First-principles data

Tl5BiTe4 (C2/m), (100) surface, 9.6 Å film by r2SCAN meta-GGA => ionization potential 3.92 eV
thallium carbonate (Tl₂CO₃) (C2/m), (001) face, 12.8 Å film by r2SCAN meta-GGA => ionization potential 5.76 eV
GeO2 (Pna21), (010) surface, 14.3 Å film by HSE06 hybrid DFT => ionization potential 9.15 eV
InAlS₂(100) surface (I4/mcm), 11.7 Å film by HSE06 hybrid DFT => ionization potential 5.43 eV
SrYAuSe₃, (010) thin film, about 8 Å thick (on the ordered crystal's own axes), with S for the outermost Se by HSE06 hybrid DFT => ionization potential 6.06 eV
CsNa2F3 (Immm), (010) surface, 6.9 Å film by DFT-LDA => ionization potential 6.00 eV
SnGe₄Si(100) surface (I4̄m2), 6.1 Å film, hydrogen-capped by r2SCAN meta-GGA => ionization potential 4.60 eV
MgTe (R-3m), sheet, 4 layers by HSE06+D3 => ionization potential 6.06 eV
Ba₂SeTe(112̄0) surface (R3̄m), 19.0 Å film by r2SCAN meta-GGA => ionization potential 4.09 eV
cesium hexafluoroiodate(V) (CsIF₆) (R3̄), (112̄0) face, 8.1 Å film by HSE06 hybrid DFT => ionization potential 8.45 eV
BaCoTe₂O₈(100) surface (C2/m), 8.5 Å film by mTASK (remark: doubtful) => ionization potential 5.56 eV
Sc₂S₂BrI (Pmm2), 2D form, 2 layers by HSE06+D3 (remark: doubtful) => ionization potential 6.74 eV
Pd₃V₂S₈ (P3̄m1), 2D form, 2 layers by vdW-DF => ionization potential 6.77 eV
Cs₃Ag₂Cl₃Br₂(100) surface (I4/mmm), 7.7 Å film by HISS => ionization potential 6.21 eV
CdHgSSe (P3m1), (11-20) surface, 10.6 Å film by DFT-LDA => ionization potential 5.67 eV
SrHN(001) surface (Cmcm), 8.1 Å film by HISS => ionization potential 3.51 eV